Within B3LYP-D4/C-PCM with 12 explicit outer waters, [TeO$_{2}$F$_{2}$]²⁻(aq) (sawhorse geometry, spin singlet) is found to have an average Te–F bond length of 2.145 Å, a Te–oxo bond length (avg.) of 1.876 Å, a H-bond count with outer waters (solute as donor) of 0.00 and a number of H-bonds accepted by the solute from the outer waters of 7. aqueous [TeOF3(OH)]²⁻ (square pyramidal, singlet) was studied in B3LYP-D4/C-PCM with 12 explicit outer waters, where its average Te–F bond length equals 2.230 Å, its Te–oxo bond length (avg.) equals 1.867 Å, its average Te–OH bond length equals 2.005 Å, its H-bond count with outer waters (solute as donor) equals 1 and its number of H-bonds accepted by the solute from the outer waters equals 8.